Calculated properties

formula, space group, case, functional, result
BiCu4Sr4Sb3, Imm2, -, PET-OMat-S (machine-learned potential), VRH shear modulus G 30.26 GPa; E_VRH 74.08 GPa; ω_max(Γ) of the simulation cell 179.9 cm-1; excess enthalpy over a mechanical mixture of P63/mmc SrCuBi and P63/mmc SrCuSb 2.787 meV atom⁻¹; ν (Hill average) 0.224; polycrystalline longitudinal sound velocity 3.743 km/s
CoPt4, I4/m, -, PET-OMat-S (machine-learned potential), E_form 0.0 eV/atom
Ni2Pt4Co3, -, "thin film exposing the (100) face, thickness ≈ 8 Å, indices referred to the ordered cell", HSE06, electronic DOS in a window of about ±0.2 eV centered on the Fermi energy 0.302 states/eV per atom; spin polarization ratio near the Fermi energy 0.06 %; maximum spin magnetic moment on a single atom 2.406 Bohr magnetons
SnCoLi2S4, Pc, "Ni_{Li} (site 2 of 2), substituted fraction x = 1/8", r²SCAN, net spin magnetisation per cell 13 Bohr magnetons; maximum spin magnetic moment on a single atom 2.405 Bohr magnetons